Computed values

Within DFT-r2SCAN, Na2TaVS4 [P-62m] (remark: doubtful: two programs disagree under PBEsol) is found to have a median photon energy of the optical transitions of 2.748 eV.
Within DFT (LDA), Sr2ZrTaO6 [Fm-3m] is found to have a DOS within ~0.2 eV of EF of 0.190 states/eV per atom.
Within DFT-r2SCAN, La6SbBi5 [C2/m] is found to have a DOS within ~0.4 eV of EF of 0.120 states/eV per atom.
Within r2SCAN+rVV10, ordered PbMg0.5Zn0.5S2 [Pmmm] (on the lattice of Pb2MgZnSe4) is found to have a calculated electronic band gap of 0.00 eV.